Computed values

compound & method & remark & result \\
\hline
CoAl(110) on Ta2C(01−11) (anti-CdI2 structure) & r2SCAN+rVV10 & - & separation work 3.57 J m-2; W$_{ad}$ (capped at 2γ_metal) 3.57 J m-2; equilibrium wetting angle θ$_{eq}$ 70.4 °; separation between the metal and substrate slabs 2.18 Å \\
I4/mmm Ca4As2O(001) on P-421m AgYTe2(001) & r2SCAN+rVV10 & - & ideal work of separation (W$_{sep}$) 0.470 J m-2; shortest distance across the interface 3.08 Å; interface dipole Δ -0.786 eV \\
Fm$\bar{3}$m Al (100)/I$\bar{4}$ Cu$_{2}$ZnSnSe$_{4}$ (100) stack & r2SCAN+rVV10 & this method failed a lab check: work of separation & ideal work of separation (W$_{sep}$) 1.26 J m-2 \\
Fm$\bar{3}$m ThGe (100)/Ia$\bar{3}$ AgSbF$_{6}$ (100) stack & r2SCAN+rVV10 & this method failed a lab check: work of separation & ideal work of separation (W$_{sep}$) 1.19 J m-2 \\
P63/mmc Ti2AlN(10-10) on P63mc GaN(10-10) & r2SCAN+rVV10 & this method failed a lab check: work of separation & ideal work of separation (W$_{sep}$) 1.67 J m-2 \\
P$\bar{6}$m2 MoP (0001)/Cmcm KCuO$_{2}$ (110) stack & r2SCAN+rVV10 & this method failed a lab check: work of separation & ideal work of separation (W$_{sep}$) 3.81 J m-2 \\
Pb(001) on LiCl(110) (rock salt structure) & r2SCAN+rVV10 & this method failed a lab check: a work of adhesion's change between two substrates & separation work 0.250 J m-2; W$_{ad}$ (capped at 2γ_metal) 0.247 J m-2; equilibrium wetting angle θ$_{eq}$ 118 ° \\
R3m InGaZnO$_{4}$ (11$\bar{2}$0)/C2/c Ba$_{2}$ZnO$_{3}$ (001) stack & r2SCAN+rVV10 & - & ideal work of separation (W$_{sep}$) 1.41 J m-2; shortest distance across the interface 1.88 Å; interface dipole Δ 1.07 eV \\